{"formula": "(111)-oriented titanium nitride surface", "sg": "Fm-3m, no. 225", "case": "17.1 Å slab, with a stepped cut in a cell of 5.98 × 5.98 Å at 60°, on one of the slab's two faces, for the outermost Ti atom", "xc": "r2SCAN", "remark": "r2SCAN probably overstates the clean faces' magnetism", "QTAIM atomic charge [e]": 1.69, "minimum Ti-N distance [Å]": 1.861}
{"formula": "HfSi2", "sg": "Cmcm", "case": "(010) surface, C49 structure, axes c < a < b, 21.9 Å slab, with a stepped cut in a cell of 3.64 × 7.31 Å, on one of the slab's two faces, for the Si atom 0.10 Å below the outermost atom", "xc": "r2SCAN", "QTAIM atomic charge [e]": -0.10, "nearest-neighbor Si-Si distance [Å]": 2.325}
{"formula": "TiC", "sg": "Fm-3m", "case": "(110) surface, 15.3 Å slab, with a stepped cut in a cell of 4.33 × 6.12 Å, for the Ti atom 0.05 Å below the outermost atom", "xc": "r2SCAN", "QTAIM atomic charge [e]": 1.69, "minimum Ti-C distance [Å]": 1.984}
{"formula": "MgO", "sg": "Fm-3m", "case": "(110) surface, 16.3 Å slab, with a stepped cut in a cell of 4.20 × 5.93 Å, for the outermost O atom", "xc": "r2SCAN", "QTAIM atomic charge [e]": -1.66, "minimum O-Mg distance [Å]": 2.02}
{"formula": "(100)-oriented rhodium aluminide surface", "sg": "Pm-3m, no. 221", "case": "17.9 Å slab, with a stepped cut in a cell of 4.21 × 4.21 Å, for the Rh atom 1.28 Å below the outermost atom", "xc": "r2SCAN", "remark": "r2SCAN probably overstates the clean faces' magnetism", "QTAIM atomic charge [e]": -1.88, "minimum Rh-Al distance [Å]": 2.463}
{"formula": "Si", "sg": "Fd-3m", "case": "(111) surface, 28.3 Å slab, cut between atomic planes 2.36 Å apart, reconstructed in a cell of 3.85 × 6.66 Å, for the outermost Si atom", "xc": "r2SCAN", "QTAIM atomic charge [e]": 0.19, "nearest-neighbor Si-Si distance [Å]": 2.279}
{"formula": "(110)-oriented barium fluoride surface", "sg": "Fm-3m, no. 225", "case": "fluorite-type structure, 15.3 Å slab, with a stepped cut in a cell of 4.38 × 12.39 Å, for the outermost F atom", "xc": "r2SCAN", "QTAIM atomic charge [e]": -0.87, "minimum F-Ba distance [Å]": 2.649}
{"formula": "(100)-oriented iron monoaluminide surface", "sg": "Pm-3m, no. 221", "case": "17.0 Å slab, cut between atomic planes 1.42 Å apart, with Fe outermost on one side and Al on the other, reconstructed in a cell of 2.84 × 5.68 Å, on the side cut with Fe outermost, for the outermost Al atom", "xc": "r2SCAN", "remark": "a lower, probably false magnetic state was set aside", "QTAIM atomic charge [e]": 0.76, "minimum Al-Fe distance [Å]": 2.496}
{"formula": "(100)-oriented tungsten disilicide surface", "sg": "I4/mmm, no. 139", "case": "C11b structure, 16.1 Å slab, with a stepped cut in a cell of 3.21 × 15.60 Å, for the Si atom 1.49 Å below the outermost atom", "xc": "r2SCAN", "QTAIM atomic charge [e]": -0.05, "nearest-neighbor Si-Si distance [Å]": 2.548}
{"formula": "(110)-oriented lead sulfide surface", "sg": "Fm-3m, no. 225", "case": "16.9 Å slab, with a stepped cut in a cell of 5.98 × 8.45 Å, for the outermost S atom", "xc": "r2SCAN", "remark": "may depend on the slab's thickness", "QTAIM atomic charge [e]": -1.02, "minimum S-Pb distance [Å]": 2.73}
{"formula": "(110)-oriented sodium chloride surface", "sg": "Fm-3m, no. 225", "case": "15.8 Å slab, with a stepped cut in a cell of 5.60 × 7.92 Å, for the Cl atom 1.98 Å below the outermost atom", "xc": "r2SCAN", "QTAIM atomic charge [e]": -0.88, "minimum Cl-Na distance [Å]": 2.672}
{"formula": "(111)-oriented niobium carbide surface", "sg": "Fm-3m, no. 225", "case": "15.5 Å slab, with a stepped cut in a cell of 6.34 × 6.34 Å at 60°, on one of the slab's two faces, for the C atom 2.22 Å below the outermost atom", "xc": "r2SCAN", "QTAIM atomic charge [e]": -2.01, "minimum C-Nb distance [Å]": 2.214}
{"formula": "(100)-oriented nickel monosilicide surface", "sg": "Pnma, no. 62", "case": "MnP-type structure, axes b < a < c, 15.3 Å slab, cut between atomic planes 0.87 Å apart, with Ni outermost on one side and Si on the other, reconstructed in a cell of 5.56 × 6.69 Å, on the side cut with Ni outermost, for the Si atom 0.95 Å below the outermost atom", "xc": "r2SCAN", "remark": "r2SCAN probably overstates the clean faces' magnetism", "QTAIM atomic charge [e]": 0.42, "minimum Si-Ni distance [Å]": 2.265}
{"formula": "(110)-oriented tantalum carbide surface", "sg": "Fm-3m, no. 225", "case": "15.8 Å slab, with a stepped cut in a cell of 4.46 × 6.31 Å, for the Ta atom 1.61 Å below the outermost atom", "xc": "r2SCAN", "remark": "may depend on the slab's thickness; r2SCAN probably overstates the clean faces' magnetism", "QTAIM atomic charge [e]": 1.78, "minimum Ta-C distance [Å]": 2.122}
{"formula": "(100)-oriented ruthenium monosilicide surface", "sg": "Pm-3m, no. 221", "case": "17.5 Å slab, with a stepped cut in a cell of 4.12 × 4.12 Å, for the Si atom 2.40 Å below the outermost atom", "xc": "r2SCAN", "remark": "r2SCAN probably overstates the clean faces' magnetism", "QTAIM atomic charge [e]": 1.00, "minimum Si-Ru distance [Å]": 2.394}
{"formula": "(110)-oriented carbon surface", "sg": "Fd-3m, no. 227", "case": "18.9 Å slab, with a stepped cut in a cell of 2.52 × 7.12 Å, for the C atom 2.28 Å below the outermost atom", "xc": "r2SCAN", "QTAIM atomic charge [e]": 0.03, "nearest-neighbor C-C distance [Å]": 1.52, "local magnetic moment [μ_B]": 0.00}
{"formula": "(111)-oriented zinc sulfide surface", "sg": "F-43m, no. 216", "case": "18.7 Å slab, with a stepped cut in a cell of 7.63 × 7.63 Å at 60°, on one of the slab's two faces, for the Zn atom 2.44 Å below the outermost atom", "xc": "r2SCAN", "remark": "may depend on the slab's thickness", "QTAIM atomic charge [e]": 0.92, "minimum Zn-S distance [Å]": 2.34}
{"formula": "AlN", "sg": "P63mc", "case": "(01-12) surface, wurtzite structure, 18.3 Å slab, with a stepped cut in a cell of 6.21 × 7.96 Å at 67°, on one of the slab's two faces, for the N atom 1.57 Å below the outermost atom", "xc": "r2SCAN", "remark": "may depend on the slab's thickness", "QTAIM atomic charge [e]": -2.35, "minimum N-Al distance [Å]": 1.765}
{"formula": "(111)-oriented zirconium carbide surface", "sg": "Fm-3m, no. 225", "case": "16.3 Å slab, with a stepped cut in a cell of 6.66 × 6.66 Å at 60°, for the C atom 0.02 Å below the outermost atom", "xc": "r2SCAN", "remark": "may depend on the slab's thickness; r2SCAN probably overstates the clean faces' magnetism", "QTAIM atomic charge [e]": -1.00, "nearest-neighbor C-C distance [Å]": 1.331, "local magnetic moment [μ_B]": 0.02}